With LAK ΔSCF on r2SCAN geometries, we obtain for an In atom (with a share of the trapped electrons; neighbours O at 2.20, 2.25, 2.26 and 2.35 Å; nearest metal Zn at 2.76 Å; 1.75 Å from the defect) at an O vacancy (charge 0; the missing O was bonded to 1 In, 1 Ga and 1 Zn; nearest metals In at 1.8 Å, Zn at 1.9 Å, Ga at 2.3 Å, In at 2.9 Å and In at 3.5 Å) in a-InGaZnO4 (remark: not checked against measurements; a learned potential made the glass) a core-level In 3d binding-energy shift (relative to its element's mean in the defect-free film) of -0.11 eV.